Crystal	Space group	Method	Density of states within about 0.2 eV of the Fermi level [states/eV per atom]
CSi4	I-4m2	HSE06 hybrid DFT	0.034